Computed values

[r²SCAN] SrLa3Al4O12 (#123): energy above the convex hull of competing phases = 20 meV/atom, total DOS at the Fermi energy = 0.43 per eV per atom
[r²SCAN+rVV10] La23EuCu23ZnBi32 (#1) (remark: with spin-orbit coupling): energy above the convex hull of competing phases = 38 meV/atom
[r²SCAN+rVV10] CsK2In2AlSe6 (C2): energy above the convex hull of competing phases = 24 meV/atom
[r²SCAN] Zn19Hf3Zr16NbN40 (#8): energy above the convex hull of competing phases = 38 meV/atom, total DOS at the Fermi energy = 0.14 per eV per atom
[r²SCAN] Sc7Zr11HgB34Bi (#156): energy above the convex hull of competing phases = 29 meV/atom, total DOS at the Fermi energy = 0.20 per eV per atom
[r²SCAN] Ti4Pt2B9 (#156): energy above the convex hull of competing phases = 62 meV/atom, energy of cohesion = 6.61 eV atom⁻¹
[r²SCAN] NaCl-type MnN: energy above the convex hull of competing phases = -98 meV/atom, total DOS at the Fermi energy = 0.31 per eV per atom
[r²SCAN] Ta2VCo3 (P63/mmc): energy above the convex hull of competing phases = 17 meV/atom, total DOS at the Fermi energy = 0.86 per eV per atom
[r²SCAN] YBiSc2(BO3)4 (#1): energy above the convex hull of competing phases = 24 meV/atom
[r²SCAN] Zn30SiTe29 (#1): energy above the convex hull of competing phases = 40 meV/atom, total DOS at the Fermi energy = 0.11 per eV per atom
[r²SCAN] Li3Ca2PN4 (#4): energy above the convex hull of competing phases = -31 meV/atom
[r²SCAN] Sr4Ca2Pb2Mg3NiW4O24 (P-1) (remark: with spin-orbit coupling): energy above the convex hull of competing phases = 32 meV/atom
[r²SCAN+rVV10] Hg3Ge23 (Pm-3n) (remark: with spin-orbit coupling): energy above the convex hull of competing phases = 45 meV/atom
[r²SCAN+U] Ca3V17O20 (#166): energy above the convex hull of competing phases = 41 meV/atom
[HSE06] Sr10O4(AsO3)3(AsO4) (P1): energy above the convex hull of competing phases = 34 meV/atom
[r²SCAN+rVV10] LaIr4Sn3Sb9 (R3): energy above the convex hull of competing phases = -18 meV/atom